DFT results

[DFT (PBEsol)] Ag₄Al (space group Immm, orthorhombic), under an applied pressure of 10 GPa: density of states N(E) averaged over approximately E_F ± 0.2 eV = 0.235 states/eV per atom
[DFT (r2SCAN)] Fe₂NiPd (space group Cmmm, orthorhombic) (remark: without LO-TO splitting): maximum zone-center phonon frequency (no LO-TO splitting) = 298 cm⁻¹